Simulation summary

Task: estimate the HSE06 result for the point defect O_N in β-silicon nitride (3-fold Si-coordinated N site, mean distance 1.74 Å, total magnetic moment 1 μB for q = -2 and 0 μB for q = -3, metastable configuration for q = -3) (remark: it has rearranged away from the named sites; one charge is never the lowest (negative U)).
Answer: offset ΔQ of the potential energy curve minima for charge states -2 and -3 1.76 amu^½ Å and largest atomic displacement between the -2 and -3 charge states 0.17 Å

Task: estimate the HSE06 result for Ir on Hf's site in monoclinic HfO2 [P21/c] (net spin 1 μB at charge 0 and 0 μB at charge -1).
Answer: offset ΔQ of the potential energy curve minima for charge states 0 and -1 1.80 amu^½ Å and largest atomic displacement between the 0 and -1 charge states 0.12 Å

Task: estimate the DD-r2SCAN result for the As_Si-V_O complex in low quartz (silica) (total magnetic moment 0 μB for q = +1 and 1 μB for q = 0, metastable configuration at q = +1).
Answer: offset ΔQ of the potential energy curve minima for charge states +1 and 0 7.20 amu^½ Å and largest atomic displacement between the +1 and 0 charge states 0.60 Å

Q: What does HSE06 give for interstitial Nb in diamond cubic Si [Fd-3m] (net spin 3 μB at charge +2 and 2 μB at charge +1)?
A: The offset ΔQ of the potential energy curve minima for charge states +2 and +1 is 0.90 amu^½ Å and the largest atomic displacement between the +2 and +1 charge states is 0.05 Å.

Q: What does r2SCAN give for the As_Si-V_C complex in 4H-silicon carbide [P6_3mc, no. 186] (Si_h–C_k site pair, total magnetization 0 μ_B (q = +3) and 1 μ_B (q = +2)) (remark: the pair isn't bound at some charges)?
A: The offset ΔQ of the potential energy curve minima for charge states +3 and +2 is 1.78 amu^½ Å and the largest atomic displacement between the +3 and +2 charge states is 0.19 Å.

Task: estimate the HSE06 result for the point defect Rh_i in wurtzite gallium nitride [P6_3mc, no. 186] (total magnetic moment 1 μB for q = +2 and 2 μB for q = +1).
Answer: offset ΔQ of the potential energy curve minima for charge states +2 and +1 2.64 amu^½ Å and largest atomic displacement between the +2 and +1 charge states 0.14 Å